First-principles data

amorphous Ga-Zn oxide (Ga:Zn = 5:1), O atom (bonded to 3 Ga at 1.85 to 1.94 Å), defect-free, quenched sample 4 by r2SCAN with semicore states (remark: such values missed their lab check; a learned potential made the glass) -> ¹⁷O quadrupole coupling constant (C_Q) 6.74 MHz
N₂H₄ adsorbed on Si(110)-(1×1)-H with monolayer H termination of the top Si atoms, undissociated, 0.80 molecules/nm² by rev-vdW-DF2//r2SCAN+rVV10 (remark: not checked against measurements) -> ΔE_ads (negative means binding) -0.25 eV
a free-standing (111) film of 6 cation layers cut from monoclinic (P21/c) HfO2, bare, doped with 1 Ti for Hf per 49 Å² cell, dopants in the outermost cation layer by r2SCAN+rVV10 (remark: this method missed its lab check) -> dopant segregation energy from the center of the film (negative when segregation is favored) -0.301 eV per Ti
clean Cu(100) surface, Mo atom (in C5MoO5; bonded to 5 C, and to 4 Cu of the surface) of reacted Mo(CO)6 (split into C5MoO5 (on Cu) and CO (on Cu)), areal coverage of 0.99 per square nanometer by r2SCAN+rVV10 (remark: other products may be lower) -> shortest Mo–C bond length 2.00 Å, largest bond length d(Mo–C) 2.06 Å, adsorbate–substrate bond distance d(Mo–Cu) 2.71 Å, height h above the top non-H atom of the adsorbate-free slab 2.1 Å
diffusion of the interstitial H along the coincidence interface of NiAl(110) with Ta-terminated WC-type TaN(0001), near-coincidence 13:20 cell, rotated through 16.1°, TaN layer under 1.5% and -0.6% in-plane strain by RPBE (remark: the same calculation in r2SCAN missed its lab check; an idealized interface) -> segregation energy referenced to the identical defect in bulk NiAl (negative values favor segregation) -0.83 eV
a-InGaZnO₄ (low density, 5.53 g/cc), O atom (bonded to 1 In and 2 Ga; 3.16 Å from the defect) at an O vacancy with one H 2.7 Å away (charge -1; as H on metal; the missing O was bonded to 1 Ga and 2 Zn; the metals nearest to the vacant site are Ga at 1.4 Å, Zn at 1.8 Å, Ga at 2.9 Å, Zn at 3.4 Å and Ga at 3.7 Å) by LAK on r2SCAN geometries (remark: such values missed their lab check; a learned potential made the glass; metals trap two of the electrons, and in HSE06 such forms are almost never as stable as charge +1) -> ¹⁷O quadrupole coupling constant (C_Q) 5.16 MHz
H* on Al/Sc-terminated Al₃Sc(111) with 8.6 CH₃* per nm², surface cell area 1.16 nm² by optB88-vdW//rev-vdW-DF2 (remark: the same calculation in rev-vdW-DF2 missed its lab check on clean surfaces) -> formation energy relative to H₂(g) -0.37 eV, shift in adsorption energy vs. the clean surface (positive if weaker) 0.07 eV
α-cristobalite SiO2(101) with 4.9 single silanols per nm², reaction O-H* + SiH3(NsBu2) → O-SiH2(NsBu2)* + H2 (first ligand exchange; NsBu2 = di-sec-butylamido), 1.63 nm² cell by transition-state theory on HSE06-D3(BJ)//r2SCAN+rVV10 with a ωB97M-V cluster correction (remark: r2SCAN+rVV10 missed its lab check on barriers) -> log10 of the first-order rate constant in s⁻¹ for barrier crossing from the adsorbed state at 100 °C -9.1, log10 of the first-order rate constant in s⁻¹ for barrier crossing from the adsorbed state at 200 °C -4.6, log10 of the first-order rate constant in s⁻¹ for barrier crossing from the adsorbed state at 300 °C -1.7, log10 of the first-order rate constant in s⁻¹ for barrier crossing from the adsorbed state at 400 °C 0.3
RhCl(CO)₂ adsorbed on NH-precovered Rh(211) with 7.5 NH per nm², surface cell area 1.07 nm² by rev-vdW-DF2 (remark: this method missed its lab check on clean surfaces; the layer rearranges into a higher form than its reference, and a lower one may exist; an adsorbed state may be short-lived) -> binding energy to the surface (negative if bound) -3.11 eV
shorted metal-ferroelectric-metal structure of Pca2_1 HfO₂(111) with Ru(0001) as top and bottom electrodes, 6 cation planes thick, hcp Ru strained to fit the film, abrupt single-domain model, polarization counted from cubic fluorite, with 1/2 O added and 1/2 H added for each outermost cation at its top interface, polarized toward the top interface, planes counted from the interface that the polarization points away from by r2SCAN+rVV10 (remark: not checked against measurements) -> plane-resolved DOS at E = E_F in cation plane no. 1 0.092 per eV per cation, plane-resolved DOS at E = E_F in cation plane no. 2 0.0048 per eV per cation, plane-resolved DOS at E = E_F in cation plane no. 3 0.00023 per eV per cation, plane-resolved DOS at E = E_F in cation plane no. 4 0.00011 per eV per cation, plane-resolved DOS at E = E_F in cation plane no. 5 0.0018 per eV per cation, plane-resolved DOS at E = E_F in cation plane no. 6 0.044 per eV per cation
β-Si3N4 [P63/m], Mg on Si's site next to P on Si's site, charge +1, spin 1, about C1 symmetry, nucleus: Si with 4 N at 1.71 to 1.74 Å, 1.74 Å from the atom with the most spin by DD-PBE0 on HSE06 geometries (remark: the isotropic part lacks core polarization) -> ²⁹Si Fermi contact term 13.9 MHz, ²⁹Si dipolar hyperfine coupling T (A∥ = a_iso + 2T) 0.16 MHz
outward diffusion of O at the Si-terminated TaSi2(10-12) surface, the most weakly bound atom of an adsorbed layer of 9.8 O atoms/nm² (10 per cell), with the others left on the surface, from its most stable site 2.15 to 4.3 Å deep to that up to 2.15 Å deep by RPBE on rescaled rev-vdW-DF2 geometries (remark: not checked against measurements; the saddle leads to a state with a displaced host atom; not the effective barrier, as the route passes a lower minimum that would trap the atom) -> energy of the saddle point relative to the starting site, without zero-point energy 0.64 eV
beta-Ga₂O₃, Al_Ga-Zn_Ga complex, charge +1, spin 1, on the Ga site with 4 O at a mean 1.84 Å and the Ga site with 6 O at a mean 2.00 Å, about C1 symmetry, nucleus: Al with 6 O at 1.87 to 1.99 Å, part of the defect, 1.97 Å from the atom with the most spin by PBEsol on HSE06 geometries -> quadrupole coupling constant C_Q(²⁷Al) 2.79 MHz, site spin magnetisation (Voronoi-cell integration) -0.004 electrons
elementary step cyclo[CCH(O)CH₂CH₂CCHCH₂CH₂]* + O* -> cyclo[CCCH₂CH₂CCH(O)CH₂CH₂]* + OH* on the Ir(100) surface by harmonic transition-state theory on r2SCAN+rVV10//rev-vdW-DF2 (remark: the same calculation in rev-vdW-DF2 missed its lab check on barriers) -> 200 °C forward rate constant per site at unit coverages, log10(k/s⁻¹) 2.5, 300 °C forward rate constant per site at unit coverages, log10(k/s⁻¹) 4.3, 400 °C forward rate constant per site at unit coverages, log10(k/s⁻¹) 5.6, log10 of the reverse rate constant in s⁻¹ at 300 °C, per site at unit coverages -1.3
hydroxylated monoclinic ZrO2(-111), with 2.3 terminal OH, 2.3 bridging OH and 2.3 H2O per nm², surface O atom (bonded to 3 Zr, and to Hf of the adsorbate; 1.7 Å below the adsorbate-free surface's top heavy atom) beside the adsorbed product of the step O-H* + Hf(NEtMe)4 → O-Hf(NEtMe)3* + HNEtMe, coverage 0.75 per nm² by r2SCAN ΔSCF on r2SCAN+rVV10 geometries (remark: its lab check passed, but had no case like this; the product may have lower forms) -> O 1s core ionization energy (relative to the vacuum level of the surface with no adsorbate, calibrated using one experimental peak) 534.50 eV, O 1s binding energy shift relative to the substrate peak -0.01 eV, O 1s initial-state shift vs. the substrate line -0.10 eV, relaxation contribution to the O 1s chemical shift with respect to the substrate peak 0.09 eV
reaction Co(iPr-amd)* → Co(CH3CH(CH3)NC(CH2)NCH(CH3)CH3)* + H* on Co/Si-terminated CoSi2(110), iPr-amd: N,N'-diisopropylacetamidinate by optB88-vdW//rev-vdW-DF2 (remark: the same calculation in rev-vdW-DF2 missed its lab check; a much lower path may exist) -> energy barrier for the surface reaction from the adsorbed initial state 1.77 eV
gaseous TeHF, name: fluorohydridotellurium by G0W0@ωB97X-D3(BJ)//ωB97X-D3(BJ) (remark: not checked against measurements) -> vertical ionization energy from occupied level 2 (counted from the HOMO, degenerate levels as one) 12.5 eV, vertical ionization energy from occupied level 3 (counted from the HOMO, degenerate levels as one) 15.0 eV, vertical ionization energy from occupied level 4 (counted from the HOMO, degenerate levels as one) 15.6 eV, vertical ionization energy from occupied level 5 (counted from the HOMO, degenerate levels as one) 21.0 eV, vertical ionization energy from occupied level 6 (counted from the HOMO, degenerate levels as one) 36.0 eV
wurtzite AlN [P63mc], C on N's site next to O on N's site, charge +1, spin 1/2, about C1 symmetry, nucleus: Al with 2 N at 1.86 to 1.87 Å, 1 C at 1.91 Å and 1 O at 1.96 Å, 1.91 Å from the atom with the most spin by PBEsol on HSE06 geometries -> quadrupole coupling constant C_Q(²⁷Al) 15.4 MHz, site spin magnetisation (Voronoi-cell integration) 0.004 electrons
bare TiN(100), Si atom (in H6NSi2; bonded to 3 H and N; one of 2 alike) of the adsorbed product of the step SiH3(NSi2H6) → SiH3* + NSi2H6*, coverage 0.86 per nm² by r2SCAN on r2SCAN+rVV10 geometries (remark: the program warned about the relaxation's electronic state; the product may have lower forms) -> Q_Bader of Si (ground state) 2.74 e, Bader charge of Si with the core hole (hole charge included) 1.98 e, Bader electrons gained by the adsorbate upon core-hole creation (overestimates the charge transfer) 0.54
rutile TiO₂(110), clean surface, reaction InMe3 → InMe2* + Me* (dissociative adsorption), 1.15 nm² surface cell by r2SCAN+rVV10 (remark: sensitive to the slab's thickness) -> d(In–O) at the TS (bond formed) 2.39 Å, d(C–Ti) at the TS (bond formed) 2.48 Å, R(In-C) in the transition-state geometry, bond broken 2.31 Å, lower bound on the imaginary frequency of the transition state 86 cm⁻¹
wurtzite ZnO, Se_O, most stable geometry for each charge state by hybrid DFT (HSE06) (remark: a charge isn't stable at this strain; not checked against measurements) -> ε(+2/+1) − E_VBM at ΔV/V = -1.5% (hydrostatic) 0.307 eV, ε(+2/+1) − E_VBM at ΔV/V = +1.5% (hydrostatic) 0.443 eV, ε(+2/+1) − E_VBM at +2% biaxial (001) strain 0.492 eV, (+2/+1) charge transition level above the VBM at +1% strain under uniaxial stress along [100], most favorable defect orientation 0.384 eV
HfO₂ [#29], W_Hf, charge -2, spin 1, about C1 symmetry, nucleus: Hf with 7 O at 2.05 to 2.24 Å, 3.39 Å from the atom with the most spin by PBEsol on HSE06 geometries (remark: this charge is never the stable one; the electron may be partly the host's own) -> site spin magnetisation (Voronoi-cell integration) 0.010 electrons
a-Hf₂Si₂O₅N₂, reaction Si-O + H2 → Si-H + H-O of one molecule with one Si-O bond, at one 1.63 Å bond picked for a low product, with the attacked Si bonded to 1 O and 3 N, and the leaving O to 1 Si and 2 Hf at angles of 123° and 126° to the bond by r2SCAN+rVV10 (remark: this method missed its lab check on reaction energies; a learned potential made the glass; other bonds change too; the search is unsure in glasses with a metal) -> ΔE_rxn (vs. free molecule + empty glass, negative = favourable) 0.04 eV
rutile SnO₂, Hg_Sn, M_tot = 2 μ_B at q = 0, M_tot = 1 μ_B at q = -1 by DD-r2SCAN -> ΔQ in the one-dimensional configuration coordinate diagram (0/-1) 1.58 amu^½ Å, largest single-atom relaxation between charge states 0 and -1 0.16 Å